First-principles data

[Co(NH3)2(H2O)4]3+ in water, six-coordinate octahedral, total spin 0 by B3LYP-D4/C-PCM with no outer waters -> cobalt–ammonia bond length 1.921 Å, shortest Co–OH2 bond length 1.928 Å, longest Co–O(aqua) distance 1.967 Å